Compound; Symmetry; Functional; Closest Pd–P contact distance [Å]; Closest Pd–Bi contact distance [Å]
Pd3BiP; Pnma; DFT-r2SCAN; 2.36; 2.86